DFT results

According to HSE06, Sr2RuSnO6 (P4/mcc) has a largest spin moment on one atom of 1.498 μB.